[Pb(C$_2$H$_7$NO)$_2$(H$_2$O)]2+ in water, roughly square pyramidal, singlet, ligand bound by 2 alcohol OH and 2 amine N, protonated at coordinated alcohol O ×2; ligand, in any protonation state: ethanolamine by ωB97M-V/SMD//B3LYP-D4 with no outer waters -> IAO net charge q(Pb) 1.23 e, mean intrinsic atomic orbital charge per ethanolamine ligand 0.35 e, sum of IAO atomic charges over the coordinated water molecule 0.08 e, q$_{IAO}$(most positive H) 0.421 e